Si2H6 adsorbate on a bare silicon (100) substrate, p(2×2) buckled-dimer surface, coverage 0.85 per nm², reacted: split into 2 × SiH3 (on Si), 1 Si-Si bond opened
functional: HSE06-D3//r²SCAN+rVV10
remark: the same calculation in r2SCAN+rVV10 missed its lab check; other products may be lower
reactive adsorption energy from the gas (negative if exothermic): -2.75 eV

atomic H adsorbed on α-cristobalite SiO2(101) with 2.4 OSiMe3 and 2.4 OH per nm², coverage 0.61 per nm², reacted: CH4 (with CH3 from the surface, unbound)
functional: RPBE-D3//r²SCAN+rVV10
remark: not checked against measurements; one of several forms of this termination; other products may be lower
reactive adsorption energy from the gas (negative if exothermic): -1.26 eV